rev-vdW-DF2 run on CdCl2-type CoCl₂, 2D sheet, 3 layers finished: electron affinity = 6.29 eV
DFT-LDA run on CaSnO₃ [#148], Sn-site Sc (ScSn), 25% Sc finished: net spin moment of the cell = 1 μB, largest spin moment on one atom = 0.155 μB
GGA-PBEsol run on Cd5S2SeTe2 [Cm] finished: mean electron mass = 0.06 electron masses
rev-vdW-DF2 run on Hf₄ZrSe₁₀ [#12] finished: calculated band gap = 0.30 eV